Computed values

According to r²SCAN-L, ordered Ga<sub>0.25</sub>Al<sub>0.25</sub>In<sub>0.5</sub>P<sub>0.25</sub>As<sub>0.75</sub> (space group Pmm2) has an energy of mixing from GaAl3PAs3 and GaIn3PAs3 in the Pmm2 structure of 10.72 meV/atom.
According to WC, ordered Ga<sub>0.25</sub>Al<sub>0.5</sub>In<sub>0.25</sub>P<sub>0.25</sub>As<sub>0.75</sub> (space group Pm) (remark: doubtful: it includes the strain energy of another functional's geometry) has an energy of mixing from GaAl3PAs3 and GaIn3PAs3 in the Pmm2 structure of 5.656 meV/atom.